DFT results

ordered Sr0.5Ca0.5GeN (#11) was studied in PBEsol, where its unit cell dimension a equals 7.285 angstrom, its b-axis length equals 3.706 angstrom, its unit-cell edge length c equals 7.462 angstrom, its mass per unit volume equals 4.962 g/cc, its avg. NN distance r_NN equals 2.040 angstrom and its conventional unit cell angle β equals 90.17 degrees. Within r2SCAN, Zr2Ta4C5Si (#6) is found to have a unit cell dimension a of 5.619 angstrom, a b-axis length of 3.211 angstrom and a unit-cell edge length c of 8.642 angstrom. Within r2SCAN, Zr substituting for Nb in cubic perovskite BaNbO3 (Pm-3m) (1 in 8) is found to have a unit cell dimension a of 4.113 angstrom, an average of the 6 shortest interatomic distances from the doping site of 2.091 angstrom and a volume change per atom of 0.942 %. Within r2SCAN, Sr3CaAg8Al8 (I4mm) (remark: doubtful: the k-mesh, or the interpolation on it, may be too coarse) is found to have a unit cell dimension a of 6.279 angstrom and a unit-cell edge length c of 21.97 angstrom. Within r2SCAN, In on the Fe site in LiLa2FeO6 (#148) (1 out of 4) (remark: not the ground state) is found to have a unit cell dimension a of 5.534 angstrom, a unit-cell edge length c of 13.19 angstrom, an average of the 6 shortest interatomic distances from the doping site of 2.067 angstrom and a volume change per atom of 4.000 %. Sc on the Nb site in NbVO5 (#62) (1 out of 4) was studied in r2SCAN, where its unit cell dimension a equals 12.02 angstrom, its b-axis length equals 5.601 angstrom, its unit-cell edge length c equals 7.041 angstrom, its average of the 6 shortest interatomic distances from the doping site equals 2.083 angstrom and its volume change per atom equals 2.654 %. Within r2SCAN, Ga on the Zn site (site 2 of 2) in BeZn3O4 (#31) (1 out of 12) is found to have a unit cell dimension a of 6.198 angstrom, a b-axis length of 5.350 angstrom, a unit-cell edge length c of 5.029 angstrom, an average of the 4 shortest interatomic distances from the doping site of 1.880 angstrom and a volume change per atom of 0.932 %. Within r2SCAN, BaMg2AuSi (#107) is found to have a unit cell dimension a of 4.580 angstrom, a unit-cell edge length c of 11.67 angstrom, a mass per unit volume of 5.577 g/cc, an avg. NN distance r_NN of 2.846 angstrom and a shortest interatomic distance of 2.603 angstrom. Within r2SCAN, CuGa4AlO8 (#216) is found to have a unit cell dimension a of 8.272 angstrom. Within r2SCAN, InGa6P3As4 (#8) is found to have a unit cell dimension a of 6.905 angstrom, a b-axis length of 3.986 angstrom and a unit-cell edge length c of 22.93 angstrom. Ti3SiO8 (Cm) was studied in r2SCAN, where its unit cell dimension a equals 11.94 angstrom, its b-axis length equals 3.653 angstrom and its unit-cell edge length c equals 6.414 angstrom. Bi2AsSe (#166) was studied in r2SCAN, where its unit cell dimension a equals 4.127 angstrom and its unit-cell edge length c equals 22.45 angstrom. Measurements on NaMnCl3 (R-3) find a = 6.591, c = 18.627 Å (ilmenite type, single crystal, single-crystal X-ray diffraction). ilmenite-type NaMnCl3 was studied in PBEsol, where its unit cell dimension a equals 6.529 angstrom and its unit-cell edge length c equals 18.53 angstrom. Sr2Pd6BSi (#12) was studied in r2SCAN, where its unit cell dimension a equals 10.24 angstrom, its b-axis length equals 5.915 angstrom and its unit-cell edge length c equals 6.878 angstrom. BaSrCaFeO6 (#216) was studied in r2SCAN, where its unit cell dimension a equals 8.140 angstrom. Within r2SCAN, Y2CuSe (R-3m) is found to have a unit cell dimension a of 3.939 angstrom and a unit-cell edge length c of 21.26 angstrom.